Computed values

Ba3Sr in Fm-3m by PBE+D3 (remark: doubtful: it includes the strain energy of another functional's geometry) -> energy of mixing from Ba and Sr in the Im-3m structure 7.382 meV/atom